r2SCAN meta-GGA predicts that gamma-Si3N4 (space group Fd-3m) (+1.6% biaxial strain in the (110) plane) has a ρ of 3.924 g/cm³, a mean nearest-neighbour (NN) spacing of 1.818 Å, a shortest Si nearest-neighbour distance of 1.781 Å, a longest Si bond length in the first coordination shell of 1.905 Å and an εzz (z normal to the (110) plane) of -0.436 %. In the lab, unstrained Si3N4 (cubic spinel, Fd-3m) shows a density of 4 g/cm³ (X-ray density, X-ray diffraction). r2SCAN meta-GGA gives ZrTi₃Si₄ (space group Pmmm) a ρ of 4.713 g/cm³, a mean nearest-neighbour (NN) spacing of 2.687 Å, an a-axis lattice constant of 3.745 Å, a cell parameter along the b axis of 3.854 Å, a lattice parameter c of 8.473 Å and an average Zr-site bond length (12 nearest neighbors) of 2.849 Å. GGA-PBE predicts that TiPtSi (space group F4̄3m) (-1.6% (001) biaxial strain) has a ρ of 8.880 g/cm³, a mean nearest-neighbour (NN) spacing of 2.544 Å, a shortest Pt nearest-neighbour distance of 2.544 Å, a longest Pt bond length in the first coordination shell of 2.544 Å and an εzz (z normal to the (001) plane) of 1.976 %. GGA-PBE predicts that MgSn₄O₅ (space group R3m) has a ρ of 4.933 g/cm³, a mean nearest-neighbour (NN) spacing of 2.159 Å, an a-axis lattice constant of 3.356 Å and an average Sn-site bond length (4 nearest neighbors) of 2.483 Å. GGA-PBE predicts that In₃AlP₄ (space group Amm2) has a ρ of 4.127 g/cm³, a mean nearest-neighbour (NN) spacing of 2.480 Å, an a-axis lattice constant of 4.130 Å, a cell parameter along the b axis of 8.261 Å, a lattice parameter c of 11.68 Å and an average P-site bond length (4 nearest neighbors) of 2.531 Å. GGA-PBEsol predicts that MoTl₂B₂ (space group Imm2) has a ρ of 10.65 g/cm³, a mean nearest-neighbour (NN) spacing of 2.109 Å, an a-axis lattice constant of 3.293 Å, a cell parameter along the b axis of 9.043 Å, a lattice parameter c of 5.513 Å and an average Tl-site bond length (7 nearest neighbors) of 2.884 Å. GGA-PBEsol predicts that Ba₂N (space group R3̄m) has a ρ of 4.751 g/cm³, a mean nearest-neighbour (NN) spacing of 2.720 Å, an a-axis lattice constant of 3.947 Å, a lattice parameter c of 22.44 Å and an average Ba-site bond length (3 nearest neighbors) of 2.720 Å. In the lab, it shows a = 4.029, c = 22.425 Å (293 K). GGA-PBE predicts that Hf₂GeO₆ (space group Immm) has a ρ of 9.194 g/cm³, a mean nearest-neighbour (NN) spacing of 2.141 Å, an a-axis lattice constant of 3.539 Å, a cell parameter along the b axis of 5.026 Å, a lattice parameter c of 10.68 Å and an average Ge-site bond length (8 nearest neighbors) of 2.131 Å. GGA-PBE predicts that MgCdZn₂Te₄ (space group P3m1) has a ρ of 4.974 g/cm³, a mean nearest-neighbour (NN) spacing of 2.725 Å, an a-axis lattice constant of 4.498 Å, a lattice parameter c of 14.82 Å and an average Te-site bond length (4 nearest neighbors) of 2.764 Å. GGA-PBE predicts that HfZrCN (space group Cm) has a ρ of 9.880 g/cm³ and a mean nearest-neighbour (NN) spacing of 2.305 Å. rev-vdW-DF2 predicts that Hf4SSe7 (space group P3m1) has a ρ of 7.342 g/cm³, a mean nearest-neighbour (NN) spacing of 2.652 Å, an a-axis lattice constant of 3.720 Å, a lattice parameter c of 24.52 Å and an average Hf-site bond length (6 nearest neighbors) of 2.658 Å. r2SCAN meta-GGA gives TaPdGe (space group P4/nmm) a ρ of 11.81 g/cm³, a mean nearest-neighbour (NN) spacing of 2.618 Å, an a-axis lattice constant of 3.874 Å, a lattice parameter c of 6.742 Å and an average Ta-site bond length (12 nearest neighbors) of 2.814 Å. GGA-PBEsol gives Y₂ScAlN₄ (space group R3m) (ordering with R3m symmetry, 30% of pairs unlike) a ρ of 5.284 g/cm³, a mean nearest-neighbour (NN) spacing of 2.263 Å, an a-axis lattice constant of 3.251 Å and a lattice parameter c of 63.00 Å. GGA-PBEsol gives Sn3N4 (space group P63/m) (at 20 GPa, started as P63) a ρ of 7.441 g/cm³, a mean nearest-neighbour (NN) spacing of 2.054 Å and a shortest Sn–X distance (X any atom) of 2.006 Å. When Sn3N4 (γ, spinel, Fd-3m) at ambient pressure is measured, the density is 7.42 g/cm³. GGA-PBEsol gives Co3Cu4Ti (space group P3m1) a ρ of 8.649 g/cm³, a mean nearest-neighbour (NN) spacing of 2.476 Å, an a-axis lattice constant of 2.508 Å, a lattice parameter c of 16.87 Å and an average Ti-site bond length (12 nearest neighbors) of 2.620 Å. GGA-PBEsol predicts that HfTa2NbN4 (space group P-6m2) (P-6m2 order with 40% unlike pairs) has a ρ of 13.45 g/cm³ and a mean nearest-neighbour (NN) spacing of 2.195 Å. r2SCAN meta-GGA predicts that MgCdPb₂O₄ (space group Pm) has a ρ of 6.971 g/cm³, a mean nearest-neighbour (NN) spacing of 2.083 Å, an a-axis lattice constant of 5.261 Å, a cell parameter along the b axis of 3.536 Å, a lattice parameter c of 7.922 Å and a β angle of the conventional unit cell of 96.00 deg. GGA-PBE predicts that Ga₃P₂As (space group I4̄m2) has a ρ of 4.404 g/cm³, a mean nearest-neighbour (NN) spacing of 2.407 Å, an a-axis lattice constant of 3.950 Å, a lattice parameter c of 16.72 Å and an average Ga-site bond length (4 nearest neighbors) of 2.418 Å. GGA-PBE gives Ge₂SSe (space group R3̄m) a ρ of 4.982 g/cm³, a mean nearest-neighbour (NN) spacing of 2.755 Å, an a-axis lattice constant of 3.925 Å, a lattice parameter c of 19.21 Å and an average Ge-site bond length (6 nearest neighbors) of 2.775 Å. PBE+D3(BJ) predicts that BiSbTe₃ (space group R3m) has a ρ of 7.286 g/cm³ and a mean nearest-neighbour (NN) spacing of 3.063 Å. GGA-PBEsol predicts that SnZn₂O₃ (space group C2) has a ρ of 5.967 g/cm³, a mean nearest-neighbour (NN) spacing of 1.985 Å, an a-axis lattice constant of 10.33 Å, a cell parameter along the b axis of 4.696 Å, a lattice parameter c of 7.260 Å and a β angle of the conventional unit cell of 109.9 deg. GGA-PBEsol gives MoZrC₂ (space group P3m1) a ρ of 6.776 g/cm³, a mean nearest-neighbour (NN) spacing of 2.110 Å, an a-axis lattice constant of 3.658 Å, a lattice parameter c of 8.932 Å and an average Zr-site bond length (4 nearest neighbors) of 2.155 Å. GGA-PBEsol predicts that Hf₃Nb₃SnSb (space group R3) has a ρ of 11.29 g/cm³, a mean nearest-neighbour (NN) spacing of 2.761 Å, an a-axis lattice constant of 7.644 Å, a lattice parameter c of 9.195 Å and an average Hf-site bond length (14 nearest neighbors) of 3.126 Å. GGA-PBEsol gives Li₂AlPTe (space group P4/mmm) a ρ of 3.459 g/cm³, a mean nearest-neighbour (NN) spacing of 2.527 Å, an a-axis lattice constant of 3.558 Å, a lattice parameter c of 7.563 Å and an average Al-site bond length (4 nearest neighbors) of 2.516 Å. r2SCAN meta-GGA predicts that Ti₃V₃Al₂C₄ (space group P3̄m1) has a ρ of 4.709 g/cm³, a mean nearest-neighbour (NN) spacing of 2.169 Å, an a-axis lattice constant of 2.989 Å, a lattice parameter c of 18.15 Å and an average first-shell bond length around the V site of 2.058 Å. GGA-PBEsol predicts that PdInSn (space group Amm2) has a ρ of 9.070 g/cm³, a mean nearest-neighbour (NN) spacing of 2.835 Å, an a-axis lattice constant of 3.114 Å, a cell parameter along the b axis of 3.247 Å, a lattice parameter c of 12.31 Å and an average Pd-site bond length (12 nearest neighbors) of 2.951 Å. GGA-PBE gives TiVC (space group P3m1) a ρ of 5.142 g/cm³, a mean nearest-neighbour (NN) spacing of 2.062 Å, an a-axis lattice constant of 2.962 Å, a lattice parameter c of 4.710 Å and an average Ti-site bond length (3 nearest neighbors) of 2.120 Å. GGA-PBE gives Na₂H₂SbCl (space group Pm) (under 4 GPa) a ρ of 3.134 g/cm³, a mean nearest-neighbour (NN) spacing of 2.115 Å, a shortest Na nearest-neighbour distance of 2.245 Å, a longest Na bond length in the first coordination shell of 3.184 Å and a relative change in volume ΔV/V0 of -22.27 %. GGA-PBEsol predicts that TaAs₂ (space group I4/mmm) has a ρ of 11.19 g/cm³, a mean nearest-neighbour (NN) spacing of 2.760 Å, an a-axis lattice constant of 3.397 Å, a lattice parameter c of 8.504 Å and an average As-site bond length (8 nearest neighbors) of 2.790 Å. In the lab, TaAs2 (NbAs2 type, C2/m) shows a density of 10.34 g/cm³ (X-ray density, X-ray diffraction). GGA-PBEsol predicts that diamond-cubic Ge (space group Fd-3m) has a ρ of 5.247 g/cm³, a mean nearest-neighbour (NN) spacing of 2.462 Å, an a-axis lattice constant of 5.687 Å and an average Ge-site bond length (4 nearest neighbors) of 2.462 Å. Experiment gives it a density of 5.32 g/cm³ (α) and a = 5.658 Å (diamond cubic, high purity). PBE+D3(BJ) predicts that Mg₂BrCl₃ (space group P1̄) has a ρ of 2.785 g/cm³, a mean nearest-neighbour (NN) spacing of 2.527 Å, an a-axis lattice constant of 6.985 Å, a cell parameter along the b axis of 7.113 Å and a lattice parameter c of 7.328 Å. GGA-PBEsol gives GaSbN₂ (space group P3m1) a ρ of 5.771 g/cm³, a mean nearest-neighbour (NN) spacing of 2.022 Å, an a-axis lattice constant of 3.237 Å, a lattice parameter c of 6.960 Å and an average Sb-site bond length (4 nearest neighbors) of 2.426 Å.